Computed values

Task: estimate the DFT (r2SCAN) result for an In atom (with a share of the trapped electrons; neighbours O at 2.10, 2.16 and 2.25 Å; nearest metal In at 2.81 Å; 2.71 Å from the defect) at interstitial H (charge -1; as a hydroxyl; nearest metals Zn at 2.4 Å, Zn at 2.5 Å, In at 2.7 Å, In at 2.8 Å and Ga at 3.2 Å) in amorphous InGaZnO4 (cooled at 270 K/ps) (remark: such values missed their lab check, which had only other elements; a learned potential made the glass; metals trap two of the electrons, and in HSE06 such forms are almost never as stable as charge +1).
Answer: indium-115 quadrupolar coupling C_Q -370 MHz and EFG asymmetry parameter η 0.62